Computed values

formula	symmetry	case	functional	remark	result
C6H6 adsorbed on the Mo/N-terminated (001) surface of β-Mo2N	-	-	detailed balance with unit sticking on optB88-vdW//rev-vdW-DF2	the same calculation in rev-vdW-DF2 missed its lab check on binding energies	log10 of the thermal desorption rate constant k_des in s⁻¹ at 200 °C -9.5; log10 of the thermal desorption rate constant k_des in s⁻¹ at 300 °C -4.8; log10 of the thermal desorption rate constant k_des in s⁻¹ at 400 °C -1.6
FE PbTiO3 (tetragonal, P4mm, (001) orientation) between the Ni-terminated faces of two NiAl(001) electrodes shorted together	-	17 cation planes thick, ending in TiO2, CsCl-type NiAl strained to fit the film, abrupt single-domain model, planes counted from the interface that the polarization points away from	r²SCAN+rVV10	not checked against measurements	average atoms-in-molecules (AIM) charge per cation in cation layer 13 2.30 e; average atoms-in-molecules (AIM) charge per cation in cation layer 14 1.43 e; average atoms-in-molecules (AIM) charge per cation in cation layer 15 2.28 e; average atoms-in-molecules (AIM) charge per cation in cation layer 16 1.43 e; average atoms-in-molecules (AIM) charge per cation in cation layer 17 2.02 e
binding of HF to [ReO3(OH)(H2O)] in water to give [ReO3F(H2O)2]	-	-	LC-ωPBE-D3(BJ)/SMD//B3LYP-D4 with no outer waters	not checked against measurements, and ωB97M-V/SMD's mean absolute error on binding constants is 8.1 log units	base-10 logarithm of the equilibrium constant at 25 °C 2.5
baddeleyite (ZrO2)	-	Zr vacancy defect, charge -3, spin 1/2, about C1 symmetry, nucleus: O with 4 Zr at 2.18 to 2.30 Å and 1 O at 2.20 Å, 2.2 Å from the atom with the most spin	r²SCAN on HSE06 geometries	this charge is never the stable one; in a test radical the isotropic part was over 25% off the all-electron value	isotropic ¹⁷O hyperfine constant A_iso -65.3 MHz; b(¹⁷O) in A∥ = a + 2b -35.6 MHz
a-InZnO (In:Zn = 1:1)	-	In atom (bonded to 5 O; 2.83 Å from the defect) at an O vacancy (charge 0; the missing O was bonded to 3 In and 1 Zn; nearest metals In at 2.0 Å, In at 2.4 Å, Zn at 2.6 Å, In at 2.8 Å and Zn at 3.4 Å)	r²SCAN	such values missed their lab check, which had only other elements; a learned potential made the glass; the sign means little, as η is near 1	C_Q (e²qQ/h) of ¹¹⁵In 346 MHz; electric field gradient asymmetry parameter 1
amorphous InGaZnO4 of low density (5.53 g/cm³)	-	O atom (bonded to 1 Ga and 3 Zn; 2.73 Å from the defect) at an O vacancy holding two H (charge 0; as two H on metals; the missing O was bonded to 1 In, 1 Ga and 1 Zn; nearest metals Zn at 2.6 Å, In at 2.6 Å, Ga at 2.7 Å, Zn at 2.9 Å and Zn at 3.2 Å)	LAK on r²SCAN geometries	such values missed their lab check; a learned potential made the glass	oxygen-17 quadrupolar coupling C_Q -1.93 MHz
IrO2	P4_2/mnm	F hopping between interstitial positions, at the highest saddle for diffusion in three dimensions, F next to 2 Ir and 4 O, host O displaced off the lattice sites	r²SCAN	-	F Bader charge -0.58 e; Bader atomic volume of fluorine 8.8 Å^3
alpha-quartz SiO2	P3_221	vanadium replacing Si, charge -1, spin 1, about C2 symmetry, nucleus: Si with 4 O at 1.58 to 1.63 Å, 3.16 Å from the atom with the most spin, mean of 2 alike, the higher in isotropic coupling's size of 2 such	r²SCAN on HSE06 geometries	the isotropic part lacks core polarization	²⁹Si Fermi contact term -7.56 MHz; anisotropic part b of the silicon-29 hyperfine interaction (where A∥ = a + 2b) -0.78 MHz
reaction N2* → 2 N* on Si-terminated hexagonal MoSi2(10-11)	-	-	rev-vdW-DF2	this method missed its lab check; the surface itself rearranges	activation energy from the adsorbed reactant 0.69 eV
gas-phase reaction PH2(NiPr2) → PH2 + NiPr2	-	-	PBE0-D3(BJ)	not checked against measurements	bond dissociation enthalpy at 298 K 258.6 kJ/mol; entropy of reaction at 298 K and 1 bar 178 J/(mol K)
an isolated pair of neutral Mg and Cs atoms	-	lowest electronic state found, relative to the separate atoms	scalar-relativistic MP2	not checked against measurements	pair interaction energy at an interatomic distance of 0.5 Å 1247.6 eV; pair interaction energy at an interatomic distance of 0.6 Å 745.1 eV; pair interaction energy at an interatomic distance of 0.7 Å 460.0 eV; pair interaction energy at an interatomic distance of 0.8 Å 287.1 eV; pair interaction energy at an interatomic distance of 0.9 Å 185.9 eV; pair interaction energy at an interatomic distance of 1 Å 125.9 eV
Nb at the bcc-Mo Σ17 (530)[001] symmetric tilt grain boundary	-	substituting for Mo 2.6 Å from the boundary plane, one solute atom per 0.87 nm²	r²SCAN	this method missed its lab check	segregation energy ΔE_seg from a bulk Mo substitutional site (negative if bound) 0.13 eV